Crystal	Case	Functional	Remark	Segregation energy from its most stable site in bulk Mo (negative if bound) (most stable site) [eV]
Sn solute at a symmetric Σ11 (332)/[1-10] tilt boundary in BCC Mo	solute coverage 1.07 atoms/nm²	RPBE	the same calculation in r2SCAN missed its lab check	-0.76